Calculated properties

ordered ZnS0.5Se0.25Te0.25 (space group P3m1) (P3m1 configuration, 10% heteroatomic pairs) was studied in DFT-LDA (remark: doubtful: it includes the strain energy of another functional's geometry), where its configurational energy relative to the ordered P3m1 structure containing 20% unlike pairs equals 0.100 meV per atom.

Within r²SCAN+D3(BJ), S1 Se1 Sn1 (space group P3m1) (P3m1 configuration, 40% heteroatomic pairs) is found to have a configurational energy relative to the ordered P3m1 structure containing 20% unlike pairs of 2.622 meV per atom.

Within SevenNet-l3i5 (machine-learned potential), ordered Cd0.5Hg0.25Zn0.25Te (space group P3m1) (P3m1 configuration, 10% heteroatomic pairs) is found to have a configurational energy relative to the ordered P3m1 structure containing 20% unlike pairs of -2.480 meV per atom.

Within DFT-LDA, Al1 Ge2 Sb1 Te5 (space group P3m1) (P3m1 configuration, 10% heteroatomic pairs) (remark: doubtful: it includes the strain energy of another functional's geometry) is found to have a configurational energy relative to the ordered P3m1 structure containing 20% unlike pairs of 21.31 meV per atom.

ordered Mg0.25Cd0.25Zn0.5O (space group P3m1) (P3m1 configuration, 30% heteroatomic pairs) was studied in MACE-MPA-0 (machine-learned potential), where its configurational energy relative to the ordered P3m1 structure containing 20% unlike pairs equals -5.834 meV per atom.

ordered InP0.25As0.5Sb0.25 (space group P3m1) (P3m1 configuration, 30% heteroatomic pairs) was studied in GFN1-xTB (tight binding), where its configurational energy relative to the ordered P3m1 structure containing 20% unlike pairs equals 0.636 meV per atom.

Within GFN1-xTB (tight binding), SnGe5Si2 (space group P3m1) (P3m1 order with 30% unlike pairs) is found to have a configurational energy relative to the ordered P3m1 structure containing 20% unlike pairs of 1.129 meV per atom.

ordered Cd0.8Hg0.2S (space group P6_3mc) was studied in PBE+D3 (remark: doubtful: it includes the strain energy of another functional's geometry), where its configurational energy relative to the ordered P3m1 structure containing 20% unlike pairs equals 0.043 meV per atom.

Within revPBE, Cd2HgZnS4 (space group P3m1) (P3m1 order with 10% unlike pairs) (remark: doubtful: it includes the strain energy of another functional's geometry) is found to have a configurational energy relative to the ordered P3m1 structure containing 20% unlike pairs of -0.105 meV per atom.

ordered Cd0.8Hg0.2Se (space group P6_3mc) was studied in DFT (PBEsol), where its configurational energy relative to the ordered P3m1 structure containing 20% unlike pairs equals 0.080 meV per atom.

MgZn4O5 (space group P3m1) (P3m1 order with 10% unlike pairs) was studied in rigid-ion Morse (force field), where its configurational energy relative to the ordered P3m1 structure containing 20% unlike pairs equals 0.094 meV per atom.

Within PBE+D3, Hg4S2SeTe (space group P3m1) (P3m1 order with 30% unlike pairs) is found to have a configurational energy relative to the ordered P3m1 structure containing 20% unlike pairs of -0.614 meV per atom.

Within PET-OMAD-S (machine-learned potential), ordered Cd0.25Hg0.25Zn0.5Se (space group P3m1) (P3m1 configuration, 10% heteroatomic pairs) is found to have a configurational energy relative to the ordered P3m1 structure containing 20% unlike pairs of 0.279 meV per atom.